Simulation summary

We ran r2SCAN on one impact of a neutral 35 eV Ar atom on fluorinated monoclinic HfO₂(1̄11) at a coverage of 18.3 F nm⁻² (at normal incidence, aiming point 0.1 Å from the highest-lying atom (F), impact line 0.08 Å from F 1.8 Å higher than the top and 0.69 Å from Hf at the top, slab temperature 0 K, at the maximum of the force on the projectile) (remark: not checked against measurements; one trajectory, not a mean) and found that its PE vs. resting slab + distant projectile is 16.53 eV.